orthorhombic SiAsH5 in Cmc21, #36 | r2SCAN+D4 | ρ_calc: 1.72 g cm⁻³ | E_hull (compound itself excluded from the hull): 73 meV/atom
tetragonal Ti4TcB2As in I4/mcm, #140 | r2SCAN | ρ_calc: 6.18 g cm⁻³ | E_hull (compound itself excluded from the hull): -16 meV/atom | cohesive energy: 5.97 eV atom⁻¹ | density of states at the Fermi level: 0.37 per eV per atom
CaAl2Si2-type BaCd2As2 in P-3m1, #164 | PBE | ρ_calc: 6.03 g cm⁻³ | E_hull (compound itself excluded from the hull): -74 meV/atom | cohesive energy: 2.52 eV atom⁻¹
orthorhombic Ti2VH7 in Cmcm, #63 | r2SCAN | ρ_calc: 4.08 g cm⁻³ | cohesive energy: 3.38 eV atom⁻¹ | density of states at the Fermi level: 0.281 per eV per atom
orthorhombic KBiTi2O6 in Amm2, #38 | r2SCAN | ρ_calc: 5.92 g cm⁻³ | cohesive energy: 5.62 eV atom⁻¹ [experiment: K0.5Bi0.5TiO3 (alloy, tetragonal, P4mm): density = 5.77 g/cm³ (ceramic, 298 K, X-ray density, powder XRD Rietveld)]
Tl2Ni2BrCl5 in P4/mmm | r2SCAN+rVV10 | ρ_calc: 5.78 g cm⁻³ | E_hull (compound itself excluded from the hull): 44 meV/atom | cohesive energy: 3.33 eV atom⁻¹
orthorhombic GdMnFe in Imma, #74 | r2SCAN | ρ_calc: 7.95 g cm⁻³ | cohesive energy: 3.92 eV atom⁻¹ | density of states at the Fermi level: 1.00 per eV per atom
rhombohedral La3Ir7B2 in R-3m, #166 | PBE | ρ_calc: 14.68 g cm⁻³ | E_hull (compound itself excluded from the hull): 25 meV/atom | cohesive energy: 7.05 eV atom⁻¹ | density of states at the Fermi level: 0.87 per eV per atom